Calculated properties

* Mo2CoNi2Si4 (P3m1): DFT (PBEsol) elastic constant C33 292.9 GPa, elastic constant C44 108.2 GPa, ν (Hill average) 0.345, polycrystalline longitudinal sound velocity 6.590 km s⁻¹, isotropic aggregate VS 3.203 km s⁻¹, θD from the mean sound velocity 447.4 K
* HfTaS2Se2 (P-3m1, trigonal): r2SCAN+rVV10 elastic constant C33 42.07 GPa, elastic constant C44 12.63 GPa, ν (Hill average) 0.215